Calculated properties

Q: What does r2SCAN meta-GGA give for Ir(Co) (next to 12 Co) in Co7Ni (Fm-3m) (1.79% Ir)?
A: The lattice constant a is 7.024 Å, the mean distance from the doped site to its 12 nearest neighbours is 2.532 Å and the change in volume per atom is 0.716 %.

Task: estimate the HSE06 hybrid DFT result for the (10-10) surface of Ca2PdAl3 (P63/mmc) (4.8 Å film) (remark: doubtful: it includes the strain energy of another functional's geometry).
Answer: surface energy 0.89 J/m²

Task: estimate the HSE06 hybrid DFT result for MgTe2 (Pnnm).
Answer: calculated band gap 1.48 eV

Task: estimate the PET-OMat-S (machine-learned potential) result for In(Sn) in Zr6AuSn (Pm-3) (1 in 4).
Answer: substitution energy 0.59 eV

Task: estimate the r2SCAN+rVV10 result for a (100)-oriented surface of Ga2MnWO8 (Cmmm) (9.5 Å film).
Answer: net magnetic moment 0.25 μB per atom

Q: What does r2SCAN meta-GGA give for V(Te)^0 (site 1 of 7) in Mg2Hg5Te7 (Cm) (42-atom cell)?
A: The mean outward shift of the defect site's first shell of neighbours is -0.160 Å and the largest shift of a host atom is 1.743 Å.

Task: estimate the HSE06 hybrid DFT result for the (100) surface of Ga2Al3P3Sb2 (Imm2) (8.1 Å film).
Answer: surface energy 0.68 J/m²

Task: estimate the HSE06 hybrid DFT result for the (110) surface of IrBiP (P21/c) (8.6 Å film).
Answer: work function 4.25 eV

Task: estimate the DFT (PBEsol) result for C40 VSi2.
Answer: density of states within about 0.4 eV of the Fermi level 0.475 states/eV per atom

Task: estimate the SOGGA result for Ni(Sn) in IrSn (P-3m1) (1 in 18).
Answer: density of states within about 0.4 eV of the Fermi level 0.570 states/eV per atom

Q: What does vdW-DF3-opt1 give for a (11-20)-oriented surface of LiNbO3-type MgTiO3 (10.1 Å film) (remark: doubtful: it includes the strain energy of another functional's geometry)?
A: The surface energy is 1.64 J/m².

Q: What does rev-vdW-DF2 give for Pd5SnSe (P4/mmm)?
A: The density of states within about 0.4 eV of the Fermi level is 0.584 states/eV per atom.

Q: What does r2SCAN+rVV10 give for a neutral Ga vacancy (6-fold site) in Ni6ZnGa8 (R-3) (30-atom cell, from the pure elements)?
A: The formation energy is 2.37 eV.

Task: estimate the DFT (PBEsol) result for HgSnS (P-1).
Answer: lattice constant a 3.967 Å, lattice constant b 6.296 Å and lattice constant c 6.829 Å

Task: estimate the WC result for NaMg2AlSe2S2 (Fmm2).
Answer: transverse speed of sound in a polycrystal 2.047 km/s and elastic Debye temperature 236.2 K

Q: What does PET-OMat-S (machine-learned potential) give for a neutral Rh-on-Te antisite (site 1 of 3) in Rh3PtTe8 (C2/m) (36-atom cell, from the pure elements) (remark: doubtful: the cell, or its vacuum, may be too small for this result)?
A: The formation energy is 2.37 eV.